silicon interstitial close to the SiO2/Si3N4 interface (6.6 Å into a-Si3N4 from interface 2, q = +4: 4 N neighbours, q = -2: 1 H + 2 N + 1 Si neighbours) was studied in TASK (remark: one site in one model; the glass itself may hold the carrier; includes a wider rearrangement of the stack; its rebonding leaves an atom further out short of a bond; the defect moves or rebonds away from this site; not converged with the cell's size; the same calculation in HSE06 missed its lab check), where its +4/+2 CTL referenced to the VBM of amorphous Si3N4 equals 0.24 eV.

Within HSE06, V_Al near the Si3N4/Al0.25Ga0.75N interface on the polar faces of Al0.25Ga0.75N (depth 3.9 Å in Al0.25Ga0.75N, interface 2 = N-polar (000-1) Al0.25Ga0.75N meeting Si3N4, 4 N nearest neighbours) (remark: one site in one model; a metastable level; the defect moves or rebonds away from this site; this method missed its lab check) is found to have a +2/+1 CTL referenced to the VBM of amorphous Si3N4 of 0.52 eV and a (+2/+1) charge transition level below the CBM of amorphous Si3N4 of 3.92 eV.

Within TASK, interstitial H near the interface of amorphous Al2O3 on amorphous Si3N4 (3.8 Å into the amorphous Si3N4 from interface 2, bonded to 1 N at charge +1, bonded to 1 Si at charge -1) (remark: one site in one model; not converged with the cell's size; its depth differs with its charge; the same calculation in HSE06 missed its lab check) is found to have a +1/-1 CTL referenced to the VBM of amorphous Si3N4 of 1.43 eV.